At the HSE06 level, Ce₄Te₃S₄ (space group C2/m) shows a theoretical minimum direct band gap of 2.42 eV.

At the HSE06 level, Na₆AtBr₅ (space group C2/m) shows a theoretical VBM–CBM gap of 4.5 eV.

According to r2SCAN+rVV10, Ca₂Sc₃Bi₄ (space group P2₁/c) has a mean Bader atomic volume of calcium of 15.3 Å³, a mean Bader atomic volume of scandium of 13.5 Å³ and a mean Bader atomic volume of bismuth of 43.9 Å³.

According to r2SCAN, Sr₃Nb₂O₇ (space group I4/mmm) has an intraband plasma frequency of 3.48 eV, an RMS Fermi velocity of 5.55 ×10⁵ m/s, an interconnect figure of merit ρλ of 23.1 ×10⁻¹⁶ Ω m², a smallest principal plasma frequency of 0.76 eV, a largest principal value of ωp of 4.23 eV and a product of bulk resistivity and mean free path (ρ0λ) along the optimal axis of 15.7 ×10⁻¹⁶ Ω m².